At the revTPSS level, rhombohedral ordered Ga0.5Al1.5O3 (space group R32) (remark: doubtful: it includes the strain energy of another functional's geometry) shows a configurational energy (R3 ordering taken as zero) of 7.656 meV atom⁻¹.

According to DFT (PBE), Sc2InGaO6 (space group R32) (R32 order with 0% unlike pairs) has a configurational energy (R3 ordering taken as zero) of 0.534 meV atom⁻¹.

According to DFT (PBE), rhombohedral ScAl3O6 (space group R32) (R32 ordering, 50% unlike pairs) (remark: doubtful: it includes the strain energy of another functional's geometry) has a configurational energy (R3 ordering taken as zero) of 32.34 meV atom⁻¹.

According to GFN1-xTB (tight binding), rhombohedral ordered In0.5Ga1.5O3 (space group R32) has a configurational energy (R3 ordering taken as zero) of 10.81 meV atom⁻¹.

According to DFT (PBEsol), Li2SbAsO6 (space group R-3) (R-3 order with 0% unlike pairs) has a configurational energy (R3 ordering taken as zero) of 27.45 meV atom⁻¹.

At the GFN1-xTB (tight binding) level, rhombohedral Ga3ScO6 (space group R-3) (R-3 ordering, 50% unlike pairs) shows a configurational energy (R3 ordering taken as zero) of 15.96 meV atom⁻¹.

According to TPSS, rhombohedral ScIn3O6 (space group R32) (R32 ordering, 38% unlike pairs) (remark: doubtful: it includes the strain energy of another functional's geometry) has a configurational energy (R3 ordering taken as zero) of -0.616 meV atom⁻¹.

According to SevenNet-l3i5 (machine-learned potential), rhombohedral KLiNb2O6 (space group R3m) (R3m ordering, 20% unlike pairs) has a configurational energy (R3 ordering taken as zero) of 304.0 meV atom⁻¹.

At the r2SCAN meta-GGA level, rhombohedral CdMnTi2O6 (space group R-3) (R-3 ordering, 100% unlike pairs) (remark: doubtful: it includes the strain energy of another functional's geometry) shows a configurational energy (R3 ordering taken as zero) of 4.182 meV atom⁻¹.